First-principles data

- diterbium trioxide in P-3m1, No. 164: PBEsol+SOC DOS within ~0.2 eV of E_F 2.611 states/eV per atom, maximum atom-resolved spin moment 5.750 μ_B, maximum absolute local orbital moment 1.615 μ_B
- FeMoV2 in Fm-3m, No. 225, (110) face, 4.1 Å film: HISS+SOC DOS within ~0.2 eV of E_F 0.739 states/eV per atom
- AlCa4Zn in P4/mmm, No. 123, (110) face, 13.0 Å film: OFR2 (remark: doubtful) DOS within ~0.2 eV of E_F 0.800 states/eV per atom
- AlPd5Zn4 in P4/mmm, No. 123, (101) face, 9.0 Å film: SG4 DOS within ~0.2 eV of E_F 0.434 states/eV per atom
- BCu2Se3 in Cmc2_1, No. 36, (100) face, 16.4 Å film: BEEF-vdW DOS within ~0.2 eV of E_F 0.640 states/eV per atom
- Ni8Sb in I4/mmm, No. 139, (110) face, 10.6 Å film: HSE12s DOS within ~0.2 eV of E_F 0.227 states/eV per atom, near-E_F spin polarization 15.31 %, maximum atom-resolved spin moment 1.116 μ_B
- CoNi3Pd in R3m, No. 160, (11-20) face, 3.8 Å film: r2SCAN DOS within ~0.2 eV of E_F 0.866 states/eV per atom, maximum atom-resolved spin moment 2.164 μ_B
- Pd4Si, film with its surfaces parallel to the (101) planes, about 9 Å thick, with Ag for the outermost Pd: vdW-DF2 DOS within ~0.2 eV of E_F 0.378 states/eV per atom